Simulation summary

With HSE, we obtain for amorphous indium gallium oxide (3:1 In:Ga) with one O replaced by F (remark: a learned potential made the glass; not checked against measurements; a lower hop is often missed; one hop doesn't show how mobile it is) a standard deviation over sites of the lowest single-hop barrier for F migration, charge +1 of 0.54 eV. Calculations on gaseous S(OEt)2 (name: diethoxosulfur) with binary-encounter-Bethe (BEB) theory on G0W0 levels//ωB97X-D3(BJ) (remark: this method missed its lab check) yield a maximum total ionisation cross section by electron impact of 18.7 Å².